Formula, Symmetry, System, Method, Remark, Result
tetragonal zirconium dioxide, P42/nmc, Cd_{Zr}, r2SCAN with HSE06 band edges, a further charge may be stable, highest stable charge state 0.00 e; lower end of the stable charge-state range -2 e
hexagonal boron nitride, -, Si_{i}, DFT-HSE06, a lower state may be missing; this method missed its lab check, highest stable charge state 2 e
monoclinic Al7GaN8, Cm, "As_{Ga}, chemically ordered alloy", DFT-HSE06, a further charge may be stable, highest stable charge state 2 e; lower end of the stable charge-state range -2 e
orthorhombic HZO, Cmmm, Au_{Hf}, r2SCAN with HSE06 band edges, -, highest stable charge state 1 e; lower end of the stable charge-state range -3 e